{"compound": "O at a Σ = 13 (510)[001] symmetric tilt GB in body-centred cubic W", "system": "W substitutional site, 0.8 Å off the boundary plane, 1 solute/0.77 nm²", "method": "r2SCAN meta-GGA", "remark": "this method missed its lab check; the solute relaxes over 1 Å off that site", "segregation energy from an interstitial site in bulk W (negative if bound) [eV]": -3.06}